Computed values

| formula | space group | case | method | remark | result |
|---|---|---|---|---|---|
| Ag2CdSSiTe3 | Cm, no. 8 | - | r2SCAN+rVV10 | - | root-mean-square displacement of silicon atoms along a at 298 K 0.112 angstrom; root mean square displacement (RMSD) of Si along the crystallographic b axis at 298 K 0.112 angstrom; √⟨u_c²⟩ of Si at 298 K 0.111 angstrom; root-mean-square displacement of tellurium atoms along a at 298 K 0.147 angstrom; root mean square displacement (RMSD) of Te along the crystallographic b axis at 298 K 0.137 angstrom; √⟨u_c²⟩ of Te at 298 K 0.139 angstrom |
| Sr(111) in contact with Mo2C(101) | - | - | r2SCAN+rVV10 | - | interfacial cleavage energy 2.10 J/m²; W_adh (upper limit 2 × metal surface energy) 0.86 J/m²; contact angle θ 0 deg |
| o-HfO2 | Pca21, no. 29 | Mn_Hf center | r2SCAN with HSE06 band edges | further charges may be stable | full width at half maximum of the emission band at 300 K for hole capture at charge -2 0.68 eV |
| CaB2O4 | Pbcn | at 300 K | DFT-r2SCAN | - | lattice thermal conductivity κ_L 5.2 W/mK; lattice thermal conductivity κ_l in the absence of isotopic disorder 5.4 W/mK; lattice thermal conductivity of a polycrystal with 100 nm grains 4.6 W/mK; lattice thermal diffusivity 2.3 mm²/s; heat-capacity-weighted anharmonic linewidth (% of frequency) 2.4 |
| AgCl6CrTl2 | C2/m, no. 12 | - | r2SCAN + SOC | - | local orbital moment on Cr with [0.65 1 0.49] as the spin quantisation axis -0.021 μB; local orbital moment on Cr with [0.01 0.15 1] as the spin quantisation axis -0.020 μB |
| Ag2Br8IrNa | P-1, no. 2 | iridium-193 Mössbauer spectra | r2SCAN+rVV10 | - | quadrupole splitting (QS) at the Ir site -1.62 mm/s; V_zz(Ir) -10.4 ×10²¹ V/m²; Ir quadrupolar asymmetry parameter η_Q 0.31 |
| Na2O7Sb4 | C2/c, no. 15 | vanadium-on-Sb substitution, Wyckoff site 8f, x = 0.21, y = 0.43, z = 0.28, optimal growth conditions for forming this defect | r2SCAN with HSE06 band edges | - | formation energy (E_F = E_g/2) 1.62 eV |
| CuGaIrMg3Y3 | P-6, no. 174 | iridium-193 Mössbauer spectra | DFT-r2SCAN | - | quadrupole splitting (QS) at the Ir site 4.40 mm/s; V_zz(Ir) 28.6 ×10²¹ V/m²; Ir quadrupolar asymmetry parameter η_Q 0.00 |